compound	symmetry	case	theory	remark	result
ordered inverse spinel zinc orthostannate	P4<sub>1</sub>22	point defect Cl<sub>i</sub>	r²SCAN with HSE06 band edges	a lower state may be missing	no-phonon line energy for hole trapping by the defect in charge state -1 2.35 eV; relaxation energy for hole capture in charge state -1 1.06 eV; average phonon energy for hole capture in charge state -1 35 meV; lower bound on the Huang–Rhys factor S for hole capture in charge state -1 30.4; classical activation energy for non-radiative capture of a hole by the defect with charge -1 0.39 eV; spectral width of the emission at T = 300 K (h⁺ capture, initial q = -1) 0.59 eV
corundum (aluminum oxide)	-	point defect O<sub>i</sub>, charge 0, C2 symmetry, local vibrational mode: the only one, mainly a stretch of O-O	PBEsol at r²SCAN's lattice	its lab check passed, but had no case like this	ω<sub>harm</sub> 972 1/cm
Se-doped InGaZnO<sub>4</sub> (R3m, 6.25% of O sites substituted, 3.1×10²¹ cm⁻³)	-	crystal with Ga and Zn in separate layers, periodic array of neutral dopants, site beside 1 Ga and 3 Zn, at the undoped r2SCAN lattice, site symmetry 3m	r2SCAN	not checked against measurements; another form is close in energy, and other methods may prefer it	average first-shell distance around selenium 2.280 angstrom; shortest bond length around Se 2.266 angstrom; d<sub>max</sub>(Se–NN) 2.320 angstrom; Se off-center displacement 0.22 angstrom; average first-nearest-neighbor (1NN) distance at the host site prior to substitution 1.988 angstrom; average relative lattice constant change expected on relaxing the supercell 1.661 %
4H-silicon carbide	-	point defect Ta<sub>i</sub>, 4H polytype, charge 0, spin 1/2, about C3v symmetry, nucleus: Ta with 6 C at 2.19 to 2.36 Å and 6 Si at 2.25 to 2.48 Å, part of the defect and with the most spin	r²SCAN on HSE06 geometries	-	local spin population from Voronoi analysis 0.366 electrons
Cu in place of one Si atom in the top plane of the Co/Si-terminated CoSi(100) surface	-	-	rev-vdW-DF2	this method missed its lab check on pure metals	segregation energy relative to the equivalent site 4.4 Å below the surface (negative if this site is favored) 0.04 eV
thermal ALD of RuAl on Al-terminated RuAl(100) from Ru(C6H6)(chd), then AlH(CH3)2	-	doses: 10 Pa for 2 s then 100 Pa for 10 s, with 5 s purges, chd: 1,3-cyclohexadiene	a mean-field microkinetic model on optB88-vdW//rev-vdW-DF2 (worse than guessing on published processes)	this model missed its lab check; growth from the precursor alone may be false; the model has no sink for the precursor's carbon, so any that stays limits growth; no growth of RuAl, with solid C favoured; that may be false, as this functional puts deposition too far uphill; not yet steady	net growth per cycle (GPC) of Al at 200 °C 0.056 atoms/nm²; net growth per cycle (GPC) of Ru at 200 °C 0.00 atoms/nm²
monoclinic IGZO	P2/m	point defect Re<sub>Ga</sub>, no cation disorder, net spin moment per supercell 0 μB in charge state +4 and 1 μB in charge state +3	DD-r²SCAN	an unsure charge correction; such values missed their lab check	photon energy of vertical emission on electron capture at charge +4, if radiative 1.93 eV; vertical optical ionization energy, electron to the conduction band, initial charge state +3 4.05 eV; vertical absorption energy for exciting a valence band electron to the defect at charge +4 2.15 eV
(Al, Ta) co-doped rutile TiO<sub>2</sub> with 1 Al and 1 Ta on Ti sites in 8 formula units	-	minimum-energy configuration among those tried, (110) film with in-plane lattice fixed to RuO<sub>2</sub>, SG Cm, ideal rutile axes a ≤ b, one domain, 0 K, constant strain	r²SCAN+rVV10 with PBEsol's Born charges and ε∞	this method missed its lab check; for one orientation of the dopants; seems to include a switch that may be irreversible; the cell is polar, so this may be a frozen ferroelectric's response; undoped rutile TiO2 comes out much too soft	out-of-plane ε<sub>r</sub> between E = −1 and +1 MV/cm 186; out-of-plane induced polarization at 1 MV/cm (stiffer sense) 8.30 μC/cm2; dielectric energy storage density under 1 MV/cm perpendicular to the film for the stiffer field sign 4.22 J/cm³
3C-SiC (F-43m) containing 1.8×10²¹ cm⁻³ of substitutional Bi_C (3.7% of the C sublattice)	-	neutral dopants in a periodic supercell, undoped r2SCAN lattice parameters, without SOC	r2SCAN	the same calculation in HSE06 missed its lab check	rigid-band conductivity effective mass of the pure host at the same free-electron density 0.381 m₀; unscreened plasma energy of the undoped host in the rigid-band approximation at the same electron concentration 2.55 eV
the reaction Ir(MeCp)* → Ir(cyclo[C(CH2)CHCHCHCH])* + H* on Ir(111)	-	-	r²SCAN+rVV10//rev-vdW-DF2	the same calculation in rev-vdW-DF2 missed its lab check; the barrier may be too low, as DFT didn't follow the whole path	E<sub>a</sub> from the adsorbed reactant 1.03 eV
net deposition reaction TiBr<sub>4</sub> (g) + 4⁄3 Si<sub>3</sub>H<sub>8</sub> (g) -> TiSi<sub>2</sub> (s) + 2 SiBr<sub>2</sub> (g) + 16⁄3 H<sub>2</sub> (g)	-	-	optB88-vdW//rev-vdW-DF2	this method missed its lab check, putting depositions too far uphill	ΔE<sub>rxn</sub> (electronic) 2.67 eV; free energy change of the reaction at 200 °C, 1 bar of each gas -0.28 eV; free energy change of the reaction at 300 °C, 1 bar of each gas -0.83 eV; free energy change of the reaction at 400 °C, 1 bar of each gas -1.38 eV
polar orthorhombic ZrO<sub>2</sub> with Ge substituting for 6.25% of the cations	-	(111) film, -2% biaxial strain, Zr<sub>30</sub>Ge<sub>2</sub>O<sub>64</sub> SQS cell, homogeneous polarization switching via Pbcm with O crossing the cation planes	LDA	the same calculation in r2SCAN+rVV10 missed its lab check; real films switch at far lower fields	intrinsic switching field from the maximum slope of the energy path, forward 14.6 MV/cm; intrinsic coercive field from max. dE/dP along the path, backward switching 14.3 MV/cm
wurtzite Al0.67Sc0.33N with Ti on 12.5% of the cation sites and compensating vacancies on 4.17% of the cation sites	-	stress-free, one quasi-random Al24Sc16Ti6N48 cell	r²SCAN+rVV10	this method missed its lab check	ordinary component of the high-frequency dielectric tensor, E ⊥ c 5.55; electronic dielectric constant along [0001] 5.99
monoclinic hafnia	P2<sub>1</sub>/c	point defect Al<sub>Hf</sub>, charge +1, spin 1, about C1 symmetry, nucleus: Al with 6 O at 1.84 to 2.10 Å, part of the defect, 2.1 Å from the atom with the most spin	r²SCAN on HSE06 geometries	a lower, rearranged state exists	²⁷Al nuclear quadrupole coupling constant (NQCC) 5.70 MHz; local spin population from Voronoi analysis -0.010 electrons
gaseous Sn(O2CH)	-	name: (formato)tin	ωB97M-V//ωB97X-D3(BJ)	-	spin multiplicity of the lowest electronic state 2
added Sn atom in a-Ti<sub>42</sub>C<sub>17</sub>N<sub>41</sub>	-	relaxed from the largest voids, site-averaged	PBEsol on r²SCAN geometries	the same calculation in r2SCAN missed its lab check; a learned potential made the glass; some hops end in hardly any well; the glass settled further at some sites; single hops understate the barrier to diffusion	minimum migration energy for one hop 1.47 eV; solution energy at the transition state of the lowest-barrier hop (bulk Sn reference) 2.23 eV
a parallel bilayer of MoS2 in AbA BcB stacking	-	at +4% biaxial strain, sites lettered from the bottom, anions in capitals	optB86b-vdW	not checked against measurements	valence band maximum with respect to the top-surface vacuum level -5.499 eV; CBM vs. vacuum (top surface) -5.037 eV
CHCHCHCHCC on Cu(111)	-	-	rev-vdW-DF2	-	shortest C-Cu distance (adsorbate C, surface Cu) 2.00 angstrom; maximum C-C bond length within the adsorbate 1.43 angstrom
amorphous Ga-Zn-O with Ga:Zn = 5:1	-	Ga atom (bonded to 5 O; 3.20 Å from the defect) at interstitial H (charge -1; as H on metal; nearest metals Zn at 1.7 Å, Ga at 1.7 Å, Zn at 3.1 Å, Ga at 3.2 Å and Zn at 3.2 Å)	r2SCAN	not checked against measurements; a learned potential made the glass; usually not the lowest form at this charge; includes a lasting rearrangement of the glass; without the cell's charged background, about 0.2 eV higher per unit of positive charge; with the core hole its sign may differ	initial-state ΔBE(Ga 1s) vs. the Ga mean in the defect-free film -0.28 eV; initial-state chemical shift of the Ga 1s XPS binding energy from the same atom's defect-free value -0.37 eV
the reaction CHCHC* → CHC* + CH* on Mo(321)	-	-	RPBE//rev-vdW-DF2	-	E<sub>a</sub> from the adsorbed reactant 1.14 eV
NH<sub>2</sub>-terminated AlN(0001) with NH<sub>3</sub> replacing NH<sub>2</sub> on one in four of the top Al atoms	-	surface N atom (bonded to 2 H and Al, and to Ga of the adsorbate; accepting 2 H bonds from N, donating 2 H bonds to N; 0.1 Å above the adsorbate-free surface's top heavy atom) beside intact adsorbed GaMe3, coverage 1.00 × 10¹⁴ cm⁻²	PBEsol ΔSCF on r²SCAN+rVV10 geometries	its lab check passed, but had no case like this; the slab has an unscreened polarization field; the slab's own field lowers the top's lines by roughly 0.55 eV against the substrate's	E<sub>B</sub>(N 1s) (adsorbate-free surface E<sub>vac</sub> = 0, calibrated to one experimental line) 401.73 eV; E<sub>B</sub>(N 1s) − E<sub>B</sub>(substrate N 1s) 0.89 eV
α-cristobalite SiO<sub>2</sub>(101) slab with single (Q3) silanols at a coverage of 4.9 nm⁻²	-	N atom (in C4H12N2Sn; bonded to 2 C and Sn) of the adsorbed product of the step O-Sn(NMe2)3* + H → O-Sn(NMe2)2* + HNMe2 (earlier: Sn(NMe2)4 binds at O-H and loses NMe2 as HNMe2), coverage 0.61 × 10¹⁴ cm⁻²	PBEsol ΔSCF on r²SCAN+rVV10 geometries	its lab check passed, but had no case like this; the product may have lower forms; about the mean of a spin-split line	E<sub>B</sub>(N 1s) (adsorbate-free surface E<sub>vac</sub> = 0, calibrated to one experimental line) 403.71 eV
the gas-phase dissociation ReO2H → ReO2 + H	-	-	PBE0-D3(BJ)//ωB97X-D3(BJ)	not checked against measurements; a ground state's spin is unsure	0 K bond dissociation energy 3.21 eV
gaseous MoCl4(NMe2)⁺	-	singlet, cation of: tetrachloro(dimethylamido)molybdenum	r²SCAN-D4//ωB97X-D3(BJ)	-	E<sub>el</sub>(S = 1) − E<sub>el</sub>(S = 0) 0.50 eV
Si(111), with one CH3 on each top Si atom	-	etch step (*Si)3Si(CH3) + H2O(g) → (*Si)2Si(CH3)(OH) + *SiH (H2O breaking the Si-Si back bond), 1.15 nm² cell	HSE06-D3(BJ)//r²SCAN+rVV10 with a CCSD(T) cluster correction	r2SCAN+rVV10 missed its lab check on barriers	activation energy from the adsorbed state 3.00 eV; relative TS energy (separated reactants = 0) 2.91 eV; E<sub>a</sub> (reverse) 2.08 eV; effective barrier (largest energy rise from an earlier to a later state along the pathway) 3.00 eV
rutile TiO2	-	(101) film strained 50% of the way to the lattice of IrO2, space group P21/c, the ideal rutile cell's axes	LDA	the same calculation in PBEsol on the r2SCAN+rVV10 structure missed its lab check	a-axis high-frequency permittivity ε<sub>∞</sub> 7.54; ε<sub>∞</sub> (E ∥ b) 7.40; clamped-ion dielectric constant in the c direction 8.85
gaseous Ta(NMe2)	-	name: (dimethylamido)tantalum	ωB97M-V//ωB97X-D3(BJ)	-	E<sub>elec</sub>(S = 2) − E<sub>elec</sub>(S = 1) 0.55 eV
tetragonal molybdenum disilicide	I4/mmm	S on Si's site at the stacking fault on (110), displacement vector 1/4[1-11]	RPBE on r²SCAN geometries	not checked against measurements	segregation energy at the site closest to the fault plane (negative = bound) 0.414 eV; minimum segregation energy among sites near the fault, negative if attractive 0.045 eV
gallium(III) nitride	-	point defect Ga<sub>N</sub>, charge 0, spin 1, about C3v symmetry, nucleus: N with 4 Ga at 1.91 to 1.96 Å, 3.28 Å from the atom with the most spin, mean of 3 alike	PBEsol on HSE06 geometries	-	¹⁴N isotropic hyperfine coupling constant 1.13 MHz; b(¹⁴N) in A∥ = a + 2b 0.39 MHz; e²Qq/h (¹⁴N) -0.86 MHz; local spin population from Voronoi analysis 0.016 electrons
a regular Si-O bond near the interface of HfO2/SiO2 on Si0.75Ge0.25(001) strained to Si	-	0.5 Å into the amorphous SiO2 from interface 1, the upper (001) face of Si0.75Ge0.25 against SiO2, total charge 0, reaction: Si-O + NH3 → Si-NH2 + H-O	r2SCAN	one path at one site in one model; the products have a lower arrangement; not checked against measurements	E<sub>TS</sub> − E<sub>FS</sub> 0.43 eV; reaction energy ΔE<sub>r</sub> (E<sub>FS</sub> − E<sub>IS</sub>) 2.70 eV
Au	Fm-3m	O trapped at a vacancy, O next to 3 Au	RPBE on rescaled r²SCAN geometries	not checked against measurements	binding energy E<sub>b</sub> between the vacancy and the O interstitial (zero-point vibrations omitted, positive if binding is favourable) 0.34 eV; O–vacancy binding energy (relative to interstitial O, positive for attraction, with r2SCAN ZPE correction) 0.36 eV
(0001)-oriented wurtzite Al<sub>0.67</sub>Sc<sub>0.33</sub>N between shorted (111)-oriented aluminum electrodes	-	8 cation planes thick, ordered alloy with zigzag chains of the rarer cation, fcc Al strained to fit the film, abrupt single-domain model, with 1 N removed and 1 O added for each outermost cation at its top interface, polarized away from the top interface	RPBE on r²SCAN+rVV10 geometries	the same calculation in HSE06 missed its lab check	electron barrier Φ<sub>e</sub> at the interface with negative bound polarization charge 0.53 eV; φ<sub>Bn</sub> at the interface where P points from the film into the electrode 0.99 eV; hole barrier height for polarization directed away from the interface 2.53 eV; Schottky barrier for holes Φ<sub>Bp</sub> (P toward the contact) 2.07 eV